At the PET-MAD-S 1.6 (machine-learned potential) level, tetragonal AuPd2Ca3 in No. 123 shows a lowest optical phonon at the zone centre (negative if imaginary) of 53.75 cm⁻¹.
According to PET-MAD-S 1.6 (machine-learned potential), η-Ti3N2 has a lowest optical phonon at the zone centre (negative if imaginary) of 163.3 cm⁻¹.
At the PBEsol level, tetragonal PtRh4Mg5 in No. 123 shows a lowest optical phonon at the zone centre (negative if imaginary) of 63.14 cm⁻¹.
According to PBEsol, Mg4Au2Sn in R-3m has a lowest optical phonon at the zone centre (negative if imaginary) of 50.88 cm⁻¹.
According to SevenNet-0 (machine-learned potential), monoclinic BaO4 in No. 15 (remark: doubtful: it relaxed to a cell whose proportions differ from the given one's by over 8%) has a lowest optical phonon at the zone centre (negative if imaginary) of 36.60 cm⁻¹.
According to PET-MAD-S 1.6+D3(BJ) (machine-learned potential), Hf2ZrS4Se2 in C2 has a lowest optical phonon at the zone centre (negative if imaginary) of 61.11 cm⁻¹.
According to PBEsol, Sc4PdNi3 in R-3m has a lowest optical phonon at the zone centre (negative if imaginary) of 79.44 cm⁻¹.
At the PBEsol level, cubic SnCuRhMg in No. 216 shows a lowest optical phonon at the zone centre (negative if imaginary) of 104.4 cm⁻¹.